Calculated properties

W on Ga's site with added H near the interface of amorphous SiO2 on β-Ga2O3(-201), site 2.6 Å deep in the β-Ga₂O₃ layer from interface 1 | HSE06 hybrid DFT (remark: one site in one model; includes a wider rearrangement of the stack; its depth differs with its charge; not checked against measurements) | ε(+2/+1) above the β-Ga₂O₃ valence band maximum 3.03 eV | ε(+1/0) above the β-Ga₂O₃ valence band maximum 4.06 eV
interstitial O near the interface of amorphous Al2O3 on β-Ga2O3(-201), 3.1 Å into the amorphous Al2O3 from interface 1, bonded to 2 Al + 1 O at charge +2, bonded to 3 Al at charge -2 | HSE06 hybrid DFT (remark: one site in one model; a metastable level; its depth differs with its charge; this method missed its lab check) | ε(0/-1) above the β-Ga₂O₃ valence band maximum 3.30 eV | transition level below conduction band of β-Ga2O3 (0/-1) 0.89 eV | trap energy E_T − E_V for the 0/-1 transition, with respect to the a-Al₂O₃ valence band 2.62 eV | depth of the (0/-1) defect level below the conduction band edge of amorphous Al₂O₃ 2.82 eV | ε(-1/-2) above the β-Ga₂O₃ valence band maximum 2.56 eV | transition level below conduction band of β-Ga2O3 (-1/-2) 1.64 eV